DFT results

1. osmium monosilicide (Pm-3m), Vac_{Os} defect: DFT (PBEsol) (remark: the same calculation in r2SCAN missed its lab check on diffusion in compounds) activation energy for migration 4.58 eV, Q (formation plus migration), stoichiometric crystal at 300 °C 5.77 eV
2. theta-alumina, Na hopping between interstitial positions, path: the lowest for long-range travel along one line, charge +1: DFT (PBEsol) (remark: not checked against measurements) activation energy for migration 0.31 eV
3. 4H-SiC (P63mc), K migration by the interstitial mechanism, path: the lowest for long-range travel within one plane, charge +1: DFT (PBEsol) (remark: depends on the cell's size; not checked against measurements) activation energy for migration 1.71 eV, pressure derivative of the migration barrier, dE_m/dP 0.2 Å³, slope of migration energy vs. tensile biaxial strain in the (001) plane 93 meV/%, smallest signed change in migration barrier per unit tensile strain over all orientations, uniaxial stress along [100] 34 meV/%, (∂E_m/∂ε)_max over orientations, uniaxial stress along [100], tension positive 38 meV/%
4. Al3Y (P63/mmc), Al vacancy: r2SCAN meta-GGA (remark: this method missed its lab check on diffusion in compounds) basal-plane migration energy 2.10 eV, activation enthalpy of diffusion perpendicular to c, ΔH_f + ΔH_m, at stoichiometry and 300 °C 3.73 eV, migration barrier along c 0.90 eV, E_a of diffusion along [001], formation energy included, stoichiometric material at 300 °C 2.53 eV
5. diffusion of the interstitial O along the Σ3 (111)[1-10] symmetric tilt grain boundary in CsCl-type RhAl: r2SCAN meta-GGA (remark: not checked against measurements) barrier height for diffusive migration along [1-10] 0.41 eV, barrier height for diffusive migration along [11-2] 0.41 eV, lowest-direction migration energy relative to bulk -0.04 eV, migration barrier in the easiest direction minus the bulk's, plus the segregation energy -1.30 eV
6. CoSi2 (Fm-3m), Si vacancy: r2SCAN meta-GGA (remark: this method missed its lab check on diffusion in compounds) activation energy for migration 1.92 eV, Q (formation plus migration), stoichiometric crystal at 300 °C 4.33 eV
7. titanium nitride (Fm-3m), vacancy-mediated migration of Mo, replacing titanium, with a titanium-site vacancy as its partner: r2SCAN meta-GGA (remark: not checked against measurements; activation energies built on it missed their lab check) migration energy for three-dimensional diffusion 4.23 eV, E_saddle,max (solute hops) − E_min (solute–vacancy pair) 4.23 eV
8. NbN (P-6m2), W migration by the vacancy mechanism, on Nb's site, paired with a vacancy of Nb: optB86b-vdW on r2SCAN geometries (remark: not checked against measurements; activation energies built on it missed their lab check) energy barrier for migration parallel to [001] 3.24 eV, E_m (3D), upper bound 3.92 eV, E_saddle,max (solute hops) − E_min (solute–vacancy pair) 2.01 eV
9. W surface vacancy on bcc W(211), bulk-terminated surface: DFT (PBEsol) (remark: the same calculation in r2SCAN missed its lab check on pure metals' adatoms) E_m∥, migration barrier in the [-111] direction 1.39 eV, Q (E_form + E_mig, diffusion ∥ [-111]) 2.60 eV, migration energy E_m for motion across [-111] 2.25 eV, diffusion activation energy (formation + migration) across [-111] 3.46 eV
10. diffusion of the B interstitial or interstitialcy along the Σ5 (210)[001] symmetric tilt grain boundary in diamond-cubic Si, Q = 0: HSE06 hybrid DFT (remark: not checked against measurements) barrier height for diffusive migration along [001] 1.06 eV, barrier height for diffusive migration along [1-20] 1.12 eV, lowest-direction migration energy relative to bulk 0.75 eV, migration barrier in the easiest direction minus the bulk's, plus the segregation energy -0.44 eV
11. molybdenum (Im-3m), vacancy-mediated migration of Cu, replacing molybdenum, with a molybdenum-site vacancy as its partner: PBEsol on r2SCAN geometries (remark: not checked against measurements) migration energy for three-dimensional diffusion 1.20 eV, E_saddle,max (solute hops) − E_min (solute–vacancy pair) 0.48 eV, E_b(solute–vacancy), with E_b > 0 for attraction 0.18 eV
12. zirconium diboride (P6/mmm), W hopping between interstitial positions: optB86b-vdW on r2SCAN geometries (remark: not checked against measurements; a lower path may be missing) in-plane migration barrier, (001) plane 2.24 eV, E_m (3D), upper bound 2.33 eV, E_m for the direct interstitial mechanism, solute never residing on a host site 1.92 eV
13. diamond-cubic Ge (Fd-3m), Ca migration by the interstitial mechanism, path: the lowest for long-range travel, charge +2: HSE06 hybrid DFT activation energy for migration 1.45 eV
14. N2TaTi (I4_1/amd), Al hopping between interstitial positions, ordered phase of the alloy: RPBE on r2SCAN geometries (remark: not checked against measurements) energy barrier for migration parallel to [100] 0.79 eV, migration energy for three-dimensional diffusion 0.93 eV, E_sol of Al at the highest saddle point (μ_Al = E_bulk) 8.44 eV
15. niobium carbide (Fm-3m), Nb vacancy diffusion, self-diffusion: PBEsol on r2SCAN geometries (remark: not checked against measurements; the ideal crystal is unstable in this method; activation energies built on it missed their lab check) migration energy for three-dimensional diffusion 5.29 eV
16. nickel monosilicide (Pnma), Vac_{Si} defect: RPBE (remark: the same calculation in r2SCAN missed its lab check on diffusion in compounds) a-axis diffusion barrier 1.43 eV, sum of defect formation energy and migration barrier along a, stoichiometric crystal at 300 °C 2.69 eV, migration barrier along b 0.89 eV, total diffusion barrier along the b axis including defect formation, at stoichiometry and 300 °C 2.16 eV, migration barrier along c 1.43 eV, E_a of diffusion along [001], formation energy included, stoichiometric material at 300 °C 2.69 eV